Calculated properties

Ti2RuOs [Fm-3m]
functional: DFT-r2SCAN
density: 11.06 g/cm³
energy above competing phases: -2 meV/atom
cohesive energy: 6.77 eV/atom
states at Fermi level: 0.19 per eV per atom

NaFePO4 [Pnma]
functional: r2SCAN+U
density: 3.72 g/cm³
energy above competing phases: -38 meV/atom
lab value: density = 3.66 g/cm³ (maricite, measured specific gravity, natural mineral)